Simulation summary

HSE06@PBE predicts that a two-dimensional crystal of Pd₂Pt₂TeSe₃S₄ (remark: doubtful) has a conduction band minimum below the vacuum level of 3.79 eV.
EAM (force field) predicts that Co₃Cu (#221) has an arithmetic mean of the Voigt and Reuss shear moduli of 61.88 GPa, a VRH-averaged elastic modulus E of 165.2 GPa, a highest zone-center phonon frequency of the computed cell of 308.7 cm^-1, a mixing enthalpy (reference states: Co and Cu, both in space group Fm3̄m) of 19.34 meV per atom, a polycrystalline Poisson's ratio ν (Hill average) of 0.335 and a longitudinal wave speed c_L in a polycrystal of 5.313 km/s.